First-principles data

Sr2N (R-3m) was studied in rev-vdW-DF2, where its exfoliation energy equals 55.8 meV/Å², its monolayer ionization potential equals 3.47 eV, its net magnetic moment per unit area of a freestanding monolayer equals 0 μB per nm², its calculated bandgap difference ΔEg (isolated layer minus bulk crystal) equals 0.00 eV and its vacuum level offset ΔE_vac between the two sides of an isolated layer equals 0.00 eV.
CuAlP2Se6 (R3) was studied in r2SCAN+rVV10, where its exfoliation energy equals 17.8 meV/Å².
Tl2OCl3 (P-3m1) was studied in vdW-DF3-opt2, where its exfoliation energy equals 13.2 meV/Å².
Al₂Si₃O₈(OH)₂ (P1, triclinic) was studied in r2SCAN+D4, where its exfoliation energy equals 14.4 meV/Å².
HfNbTe (P4/nmm) was studied in r2SCAN+rVV10, where its exfoliation energy equals 28.6 meV/Å².
Within r2SCAN+rVV10, (H₃O)Na₂(HF)(HF₂)₂F (C2/m, monoclinic) (orbitals: F H Na O) is found to have an exfoliation energy of 11.2 meV/Å², a F s-orbital character of the VBM in the freestanding monolayer of 0.0 %, a F p-orbital character of the VBM in the freestanding monolayer of 50 %, a H s-orbital character of the VBM in the freestanding monolayer of 0.0 %, a Na s-orbital character of the VBM in the freestanding monolayer of 0.0 % and an O s-orbital character of the VBM in the freestanding monolayer of 0.0 %.
HfTaTe₄ (P2/m, monoclinic) was studied in r2SCAN+rVV10, where its exfoliation energy equals 22.2 meV/Å².
Bi₂Sn₂Se₂S₃ (P3̄m1, trigonal) (orbitals: Bi S Se Sn) was studied in r2SCAN+rVV10, where its exfoliation energy equals 18.3 meV/Å², its Bi s-orbital character of the VBM in the freestanding monolayer equals 3 %, its Bi p-orbital character of the VBM in the freestanding monolayer equals 10 %, its S s-orbital character of the VBM in the freestanding monolayer equals 5 %, its S p-orbital character of the VBM in the freestanding monolayer equals 37 % and its Se s-orbital character of the VBM in the freestanding monolayer equals 1 %.